MnNi3Ga2 [P-3m1, trigonal], (11-20) surface, 8.1 Å thick layer / PET-OMat-S (machine-learned potential) / γ_surf: 1.4 J/m2